- ZnIn6As4Se4 in F-43m, cubic, bands: hse06, direction: fastest, kelvin: 300, field: 100, length: 50: ensemble Monte Carlo (on r2SCAN's valleys corrected by HSE06) electron v_d,max 2.00 10⁷ cm/s, field required for 90% of maximum electron velocity 7.4 kV/cm, field E_p at the maximum of the electron velocity-field characteristic 10 kV/cm, (v_peak − v_d(2E_peak))/v_peak for electrons 30 %, average electron velocity over the first 50 nm at 100 kV/cm 4.69 10⁷ cm/s, MC-simulated electron mobility μ_n along the applied field 3000 cm² V⁻¹ s⁻¹